DFT results

r2SCAN meta-GGA gives CrFe$_{11}$Si$_4$ [R$\bar{3}$m] a field gradient Vzz (Cr) of 1.32 ×10²¹ V/m², a field gradient's asymmetry (Cr) of 0.00, a quadrupole coupling size (Cr) of 4.79 MHz and a highest NQR line (Cr) of 2.39 MHz.
r2SCAN meta-GGA gives TiFe$_4$Ni$_{15}$ [P4/mmm] a field gradient Vzz (Ti) of -0.01 ×10²¹ V/m².
r2SCAN+rVV10 predicts that InBrF$_2$ [C2/m] has a field gradient Vzz (In) of 3.89 ×10²¹ V/m², a field gradient's asymmetry (In) of 0.41, a quadrupole coupling size (In) of 72.7 MHz, a highest NQR line (In) of 11.9 MHz, a field gradient Vzz (Br) of -29.7 ×10²¹ V/m² and a field gradient's asymmetry (Br) of 0.30.
r2SCAN meta-GGA gives Hf$_6$IrTe$_2$ [P$\bar{6}$2m] a field gradient Vzz (Te) of -9.08 ×10²¹ V/m² and a field gradient's asymmetry (Te) of 0.00.